{"formula": "Ir3Mn", "sg": "P63/mmc, no. 194", "xc": "PBEsol", "remark": "not the ground state", "K0 [GPa]": 318}
{"formula": "LiNbO3-type lithium metatantalate", "xc": "PBEsol", "K0 [GPa]": 132, "lab value": "bulk modulus = 124.6 GPa (single crystal, 298 K, constant E, Reuss value from measured single-crystal elastic constants)"}
{"formula": "Fe2Ni5", "sg": "C2/c", "xc": "PBEsol", "K0 [GPa]": 219}
{"formula": "Ga2V8C3N3", "sg": "P-3m1, no. 164", "xc": "PET-MAD-S 1.6 (machine-learned potential)", "K0 [GPa]": 195}
{"formula": "Co3Ni3Cu", "sg": "P63/m", "xc": "MACE-MPA-0 (machine-learned potential)", "K0 [GPa]": 188}
{"formula": "RhKSe2", "sg": "R3m, no. 160", "xc": "PBEsol", "K0 [GPa]": 58}
{"formula": "Cu8Li3Zn3", "sg": "C2/m", "xc": "PBEsol", "K0 [GPa]": 108}
{"formula": "MgIrZn", "sg": "I4mm", "xc": "PBEsol", "K0 [GPa]": 116}
{"formula": "BaCa2ZnSe4", "sg": "Cmcm", "xc": "PBEsol", "K0 [GPa]": 47}
{"formula": "In5As3PSb", "sg": "P1, no. 1", "xc": "GFN1-xTB (tight binding)", "K0 [GPa]": 53}
{"formula": "Ti4MgCaO8", "sg": "Amm2, no. 38", "xc": "r2SCAN", "K0 [GPa]": 202}
{"formula": "AlTiN", "sg": "I-4m2, no. 119", "xc": "PET-MAD-S 1.6 (machine-learned potential)", "K0 [GPa]": 161}